Calculated properties

We ran PBEsol on rescaled r2SCAN geometries on (111) cleavage with V replacing Ir atoms at the fracture plane in cubic Ir [Fm-3m] (V areal density 3.91 nm⁻², i.e. 1 per 4 in-plane primitive cells, uncharged cell, interlayer spacing 2.22 Å at the cut) (remark: the same calculation in r2SCAN missed its lab check; may be of another magnetic state) and found that its change in relaxed work of separation per V atom (bulk-to-surface segregation energy, negative if embrittling) is 0.54 eV and its relaxed (W<sub>sep</sub> − W<sub>sep</sub>,pure)/W<sub>sep</sub>,pure is 6.4 %.